Computed values

crystal  symmetry  case  functional  heat of solution of Ge on C's site [eV]  heat of solution of Ge on C's site at saturation [eV]  change of volume by one atom of Ge on C's site [Å³]
C6 Nb1 Zr5  C2/m, monoclinic  Ge in dilute solid solution  r2SCAN  2.25  2.72  13.3